La2PSe (No. 166) was studied in r²SCAN+rVV10, where its E_form equals -2.13 eV atom⁻¹. The Be interstitial (Be_i) in Sr8Al7 (No. 198) was studied in r²SCAN, where its Be binding energy (one added atom) equals -0.99 eV, its volume change on inserting one Be atom equals 2.9 Å³ and its Be-induced change in net cell magnetic moment (one atom added) equals -1.72 μ_B.